Crystal	Case	Method	Remark	Result
HF<sub>2</sub>⁻-mediated cleavage of the Si(CH<sub>3</sub>)<sub>2</sub>-O Si-O bond in ring Si(CH<sub>3</sub>)<sub>2</sub>O(SiH<sub>2</sub>O) (low-k organosilicate cluster model), in water	3 further explicit waters, etchant at 1 mol/L, associative path	ωB97M-V/SMD//B3LYP-D4	this method missed its lab check; the change with temperature is unreliable	Gibbs energy of activation at 80 °C taken as the largest increase from the reactants or any preceding minimum 42.3 kJ/mol; log10(k<sub>Eyring</sub>/s⁻¹) per bond at 80 °C with 1 mol/L etchant 6.6
aqueous Sn-O scission with HF as the etching species (Sn(OH)-OSnOH cluster for SnO)	3 further explicit waters, etchant at 1 mol/L, a path on which the metal first binds the new group	ωB97M-V/SMD//B3LYP-D4	this method missed its lab check; the change with temperature is unreliable; rough, as its top isn't a saddle; the metal has fewer neighbors than in many solids, so may react far more easily than its film; the metal may hold too few waters; ωB97M-V's barriers on metals are below measured ones; forms with a further bridge, which can be much lower, were left out	Gibbs energy of activation at 80 °C taken as the largest increase from the reactants or any preceding minimum 32.9 kJ/mol; log10(k<sub>Eyring</sub>/s⁻¹) per bond at 80 °C with 1 mol/L etchant 8.0
breaking of the Hf-O bond in a cluster model of HfO<sub>2</sub>, Hf(OH)<sub>3</sub>-OHf(OH)<sub>3</sub>, on reaction with HF<sub>2</sub>⁻ in the aqueous phase	6 further explicit waters, etchant at 1 mol/L, a path on which the metal first binds the new group	ωB97M-V/SMD//B3LYP-D4	this method missed its lab check; the change with temperature is unreliable; the metal has fewer neighbors than in many solids, so may react far more easily than its film; the metal may hold too few waters; ωB97M-V's barriers on metals are below measured ones; forms with a further bridge, which can be much lower, were left out	Gibbs energy of activation at 80 °C taken as the largest increase from the reactants or any preceding minimum 56.1 kJ/mol; log10(k<sub>Eyring</sub>/s⁻¹) per bond at 80 °C with 1 mol/L etchant 4.6
NH<sub>4</sub>⁺-assisted cleavage by F⁻ of the Si–N bond in a Si(CH<sub>3</sub>)<sub>3</sub>-NHSiH<sub>3</sub> cluster representing SiCN in water	3 further explicit waters, etchant at 1 mol/L, its parts already together, associative path	ωB97M-V/SMD//B3LYP-D4	this method missed its lab check; the change with temperature is unreliable; ωB97M-V's Si-N barriers are far below those from measured etch rates	Gibbs energy of activation at 80 °C taken as the largest increase from the reactants or any preceding minimum 79.4 kJ/mol; per-bond log10 TST rate (rate in s⁻¹) for 1 M preassociated etchant at T = 80 °C 1.1